DFT results

At the HSE06-D3(BJ)//r2SCAN+rVV10 with a ωB97M-V cluster correction level, the reaction O-H* + TiBr4 → O-TiBr3* + HBr (first ligand exchange) on SiO₂(101) (α-cristobalite, 4.9 single silanols/nm²) (1.63 nm² cell) (remark: r2SCAN+rVV10 missed its lab check on barriers) shows an Ea (from the adsorbed state) of 0.75 eV, an energy of the activated complex with the isolated reactants taken as zero of -0.08 eV, a backward activation energy from the adsorbed product complex of 0.83 eV and an overall barrier height including desorption, max(Ej − Ei) over all states i and later states j of 0.75 eV. According to HSE06-D3(BJ)//r2SCAN+rVV10, the reaction SiH3CH3(g) → SiH2CH3* + H* (dissociative adsorption) at two neighbouring atoms of a step's edge (bare Si and bare Si) on otherwise H-terminated Si(001)-(2×1) with nonrebonded SB steps (4.73 nm² cell) (remark: r2SCAN+rVV10 missed its lab check on barriers; a spin crossing wasn't calculated) has an activation barrier from the adsorbed state of 0.18 eV, a ΔE‡ measured from the infinitely separated reactants of -0.27 eV, an activation energy for the back reaction of 2.29 eV and an energetic span δE, max(Ej − Ei) with state j after state i of 0.18 eV.